With r2SCAN+rVV10 with HSE06 band edges, we obtain for an Os(10-10) contact to single-layer HfSe2 (remark: this method failed a lab check: a barrier's change between two contacts, against spectra) an n-type barrier height of 0.340 eV and a p-type barrier height of 0.796 eV. With r2SCAN+rVV10, we obtain for SnSb2Te4(0001) covered by TlAgTe(001) an interface separation energy of 0.318 J/m^2, a shortest nearest-neighbor distance across the interface of 2.90 Å and an interfacial dipole energy of -0.195 eV. Calculations on La2Hf2O7(110) covered by KHgF3(110) with r2SCAN+rVV10 yield an interface separation energy of 1.37 J/m^2, a shortest nearest-neighbor distance across the interface of 2.02 Å and an interfacial dipole energy of 0.292 eV. With r2SCAN+rVV10, we obtain for ZrNi3(10-10) covered by Cu3Ge(001) an interface separation energy of 3.82 J/m^2, a shortest nearest-neighbor distance across the interface of 2.46 Å and a work function of Cu3Ge minus that of ZrNi3 of -0.196 eV.